- cubic GaAs, complex formed by a carbon atom occupying an arsenic lattice site and a gallium vacancy defect (CAs–VGa), spin state with total moment 0 μB for defect charge 0 and 1 μB for defect charge -1, metastable form of the defect at charge -1: DFT-HSE06 (remark: the same atoms are lower as another defect; the pair isn't bound at some charges; other motions may carry the capture; one vibration describes it poorly; such barriers missed their lab check, and real ones can be far lower) Marcus hole-capture barrier, q = -1 0.28 eV
- N-decorated O vacancy near the interface of amorphous HfO$_{2}$ on amorphous In$_{2}$O$_{3}$, in the amorphous HfO$_{2}$, 2.0 Å away from interface 1: DFT-HSE06 (remark: one site in one model; the defect moves or rebonds away from this site; includes a wider rearrangement of the stack; this method missed its lab check) defect level (+4/+1) above E$_{V}$ of a-In$_{2}$O$_{3}$ 2.01 eV
- amorphous InGaO_x (In/Ga = 1/2), O atom (bonded to 3 In and 1 Ga; 3.86 Å from the defect) at interstitial H (charge -1; as a hydroxyl; nearest metals Ga at 2.4 Å, In at 2.6 Å, Ga at 2.7 Å, Ga at 2.8 Å and Ga at 3.1 Å): DFT-r2SCAN (remark: such values missed their lab check; a learned potential made the glass; metals trap two of the electrons, and in HSE06 such forms are almost never as stable as charge +1; includes a lasting rearrangement of the glass) C_Q (e²qQ/h) of ¹⁷O 3.25 MHz, electric-field-gradient (EFG) asymmetry η 0.39
- interstitial H in amorphous InGaZnO4 of low density (4.75 g/cm³), 168-atom sample no. 2, Fermi level at the conduction band minimum, against ½H2: DFT-r2SCAN (remark: a learned potential made the glass; the activation energy is too high, to judge by measurements) sum of the lowest formation energy and the long-range migration barrier, charge +1 0.43 eV
- α-Al$_{2}$O$_{3}$, complex formed by a carbon atom occupying an oxygen lattice site and a carbon atom occupying an oxygen lattice site (CO–CO), q = -1, S = 1/2, approximately C1 symmetry: PBEsol on HSE06 geometries total spin population on the Al atoms 0.19 electrons, total spin population on the C atoms 0.67 electrons, total spin population on the O atoms 0.15 electrons
- Si (space group Fd-3m), interstitial Mo at the perfect 60° dislocation, Burgers vector 1/2⟨110⟩, line along ⟨110⟩, glide plane (111), core structure: glide set, with a 5/7 ring and its core atoms paired along the line, one defect per 15.4 Å of line: DFT-r2SCAN (remark: this method missed its lab check) dislocation binding energy of the defect with charge +1, positive if attractive 0.52 eV
- gas-phase ligand exchange NbH3Cp2 + Al(CH3)3 → NbH3(CH3)Cp + Al(CH3)2Cp: transition-state theory with Eckart tunneling on ωB97M-V//ωB97X-D3(BJ) (remark: not checked against measurements; one step's saddle wasn't found in DFT) log10 of the high-pressure-limit rate constant (cm³ molecule⁻¹ s⁻¹) at 100 °C -37.5, log10 of the high-pressure-limit rate constant (cm³ molecule⁻¹ s⁻¹) at 200 °C -32.6, log10 of the high-pressure-limit rate constant (cm³ molecule⁻¹ s⁻¹) at 300 °C -29.5, log10 of the high-pressure-limit rate constant (cm³ molecule⁻¹ s⁻¹) at 400 °C -27.3
- binding of F⁻ to [GeF$_{2}$(H$_{2}$O)] in water to give [GeF$_{3}$]⁻ and H$_{2}$O: LC-ωPBE-D3(BJ)/SMD//B3LYP-D4 with no outer waters (remark: the same calculation in ωB97M-V/SMD missed its lab check; the method's mean absolute error on like measurements is 10.4 log units) log10 of the complex formation constant at 25 °C 19.5
- ZrO$_{2}$ (space group Pca2$_{1}$, no. 29), interstitial iron (Fe$_\text{i}$): r2SCAN with HSE06 band edges (remark: a lower state may be missing; less sure for a partly filled d or f shell; an unsure finite-size correction; the carriers may be the host's own; a charge may not be stable; the host's gap may be too narrow) (+5/+4) transition level above the valence band 0.49 eV, (+5/+4) transition level below the conduction band 5.00 eV
- the reaction Cu(cyclo[CCH2CH2CHCHCH2CH2CH])* → Cu* + cyclo[CCH2CH2CHCHCH2CH2CH]* on Al/Cu-terminated θ-CuAl2(101): harmonic transition-state theory on RPBE//rev-vdW-DF2 (remark: the saddle has no imaginary mode on a rigid slab; the saddle is mainly another motion than the bond's breaking) base-10 logarithm of the forward reaction rate constant in s⁻¹ at 200 °C 9.1, base-10 logarithm of the forward reaction rate constant in s⁻¹ at 300 °C 9.5, base-10 logarithm of the forward reaction rate constant in s⁻¹ at 400 °C 9.9, log10 of the site-normalized backward rate constant in s⁻¹ at unit coverages, 300 °C 6.8
- [Au(C$_{2}$HO$_{4}$)(H$_{2}$O)$_{3}$]²⁺ dissolved in water, square planar, singlet, ligand bound by 1 carboxyl O, protonated at carboxyl O; ligand, in any protonation state: oxalate: ωB97M-V/SMD//B3LYP-D4 with no outer waters E$_{HOMO}$ -11.167 eV, E(LUMO) (may correspond to a diffuse state) -2.848 eV, solvation energy from a continuum solvent model -1048.0 kJ mol⁻¹, molecular dipole moment referenced to the center of mass 16.67 D
- additional B atom in a-Ta$_{4}$N$_{5}$, in one cell, at the most stable site, with nearby atoms N 1.46, Ta 2.15, Ta 2.22, Ta 2.29, Ta 2.30 Å away, without zero-point energy: RPBE on rescaled r2SCAN geometries (remark: not checked against measurements; a learned potential made the glass) solution energy at the most stable site per atom, relative to α-rhombohedral B -0.57 eV
- In–As oxidation by H$_{2}$O$_{2}$(aq) in InAs modeled as the In(OH)$_{2}$(H$_{2}$O)-AsH$_{2}$ cluster, 1 M etchant, +4 explicit H2O, multi-step oxidation: ωB97M-V/C-PCM//B3LYP-D4 (remark: this method missed its lab check; the change with temperature is unreliable; B3LYP-D4 and ωB97M-V disagree, so the saddle may be misplaced; probably too high, as this functional overestimates saddles with a long O-O bond; the metal has fewer neighbors than in many solids, so may react far more easily than its film; the metal may hold too few waters; ωB97M-V's barriers on metals are below measured ones) log10 of the per-bond transition state theory rate in s⁻¹ at 80 °C in 1 M etchant -6.6
- a shorted capacitor of tetragonal (P42/nmc) Hf0.5Zr0.5O2 (100) between O-ended RuO2(100) electrodes, 8 cation planes thick, ordered alloy, clamped to the polar phase's lattice, pseudocubic indices, fourfold axis in the plane along the polar phase's long axis, rutile RuO2 strained to fit the film, abrupt single-domain model: LDA on r2SCAN+rVV10 geometries (remark: not checked against measurements; an electrode reconstructed) out-of-plane E-field magnitude inside the film 0.3 MV/cm
- dimerized Ge(100)-(2×1) with one OH at the same end of every dimer in the row and one H at the opposite end, etch step (*Ge)2(*GeH)Ge(OH) + HBr(g) → (*Ge)2(*GeH)GeBr + H2O(g) (HBr replacing OH), Ge with initial-state bonds to O at 1.80 Å and to Ge at 2.44, 2.45 and 2.52 Å, 1.80 Å bond cleaving, in a 1.28 nm² cell: r2SCAN+rVV10 (remark: the saddle covers only a later part of the step) ZPE correction to the transition-state energy relative to the separated reactants 0.16 eV
- gaseous CrS2, name: chromium disulfide: binary-encounter-Bethe (BEB) theory on G0W0 levels//ωB97X-D3(BJ) (remark: not checked against measurements; spin-contaminated) Maxwellian EII rate coefficient at kT_e = 2 eV 6.1e-16 m³/s, Maxwellian EII rate coefficient at kT_e = 3 eV 4.3e-15 m³/s, Maxwellian EII rate coefficient at kT_e = 5 eV 2.3e-14 m³/s, Maxwellian EII rate coefficient at kT_e = 10 eV 1e-13 m³/s
- amorphous InZnO_x (In/Zn = 1/5), O atom (bonded to 4 Zn; 3.12 Å from the defect) at an O vacancy (charge +2; the missing O was bonded to 4 Zn; nearest metals Zn at 2.2 Å, Zn at 2.2 Å, Zn at 2.3 Å, Zn at 2.6 Å and In at 2.9 Å): DFT-r2SCAN (remark: such values missed their lab check; a learned potential made the glass) C_Q (e²qQ/h) of ¹⁷O 1.86 MHz, electric-field-gradient (EFG) asymmetry η 0.62
- hexagonal MoSe$_{2}$ (2H, P63/mmc) with 6.25% Sb occupancy of the Se site (2.0×10²¹ Sb atoms/cm³), layered bulk, neutral dopants in a periodic supercell, undoped r2SCAN+rVV10 lattice parameters, without SOC: r2SCAN on r2SCAN+rVV10 geometries (remark: not checked against measurements) rigid-band E$_{V}$ − E$_{F}$ of the undoped host at the same hole density 0.466 eV, N(E$_{F}$) of the undoped host with rigid bands at the same hole concentration 1.3e+22 per eV per cm³
- cubic Y$_{2}$O$_{3}$, chlorine atom occupying an oxygen lattice site (ClO), charge 0, spin 1/2, about C1 symmetry, nucleus: Y with 6 O at 2.27 to 2.34 Å, 3.62 Å from the atom with the most spin: DFT-HSE06 (remark: hardly checked against measurements for such a metal; the orbital term is left out, and may be large; the isotropic part lacks core polarization) yttrium-89 principal hyperfine coupling closest to zero -21.6 MHz, yttrium-89 principal hyperfine coupling of intermediate magnitude -21.7 MHz, ⁸⁹Y principal hyperfine coupling constant (largest in magnitude) -25.8 MHz
- interfacial diffusion of As along the Ti-terminated Rh(111)–TiN(111) coincidence boundary, commensurate 16:13 interface supercell, rotated 13.9°, TiN strained -0.4%/-0.4%: DFT-PBEsol (remark: the same calculation in r2SCAN missed its lab check; an idealized interface) activation energy for diffusion along [-101] (including any defect formation energy) 3.09 eV, activation energy for diffusion along [1-21] (including any defect formation energy) 3.09 eV, minimum activation energy over directions, referenced to bulk diffusion -0.04 eV, difference between grain-boundary and bulk activation energies plus segregation energy (lowest-barrier direction) -0.24 eV
- bare Co(0001), C atom (bonded to H, 2 C and Ru; C-C 1.42 Å, C-Ru 2.20 Å; one of 6 alike) of intact adsorbed (benzene)(1,3-cyclohexadiene)ruthenium, coverage 1.19 per nm²: r2SCAN ΔSCF on r2SCAN+rVV10 geometries (remark: its lab check passed, but had no case like this; partly dissociated, with a bond stretched by over 18%; a charge-transfer final state, so the main line may lie higher) binding energy of the C 1s photoemission line (zero at the Fermi level, calibrated using one measured line) 285.01 eV
- amorphous InGaO_x (In/Ga = 1/1), O atom (bonded to 3 In; 2.88 Å from the defect) at an O vacancy holding one H (charge -1; as H on metal; the missing O was bonded to 2 In and 2 Ga; nearest metals Ga at 2.3 Å, In at 2.3 Å, Ga at 2.5 Å, In at 2.7 Å and Ga at 2.8 Å): DFT-r2SCAN (remark: such values missed their lab check; a learned potential made the glass; it may ionize in a larger cell; metals trap two of the electrons, and in HSE06 such forms are almost never as stable as charge +1) C_Q (e²qQ/h) of ¹⁷O 4.85 MHz, electric-field-gradient (EFG) asymmetry η 0.22
- MgF2(110), ligand transfer F* + TiCl4 → Cl* + TiFCl3, which hands Cl to a top Mg atom (originally bonded to 5 F), 1.58 nm² cell: RPBE//r2SCAN+rVV10 (remark: not checked against measurements) E$_{ads}$ before reaction (negative = bound) 0.17 eV
- PtAl2 (space group Fm-3m), free-standing 1.88 nm thick (110) film, 9 atomic layers, 300 K, current along [001]: PBEsol + non-self-consistent spin-orbit coupling on rescaled r2SCAN geometries (remark: not checked against measurements) ballistic conductance per unit width for a Fermi level shift of -0.2 eV 13.7 G₀/nm, ballistic conductance per unit width for a Fermi level shift of -0.1 eV 14.7 G₀/nm, ballistic conductance per unit width for a Fermi level shift of +0.1 eV 14.7 G₀/nm, ballistic conductance per unit width for a Fermi level shift of +0.2 eV 13.4 G₀/nm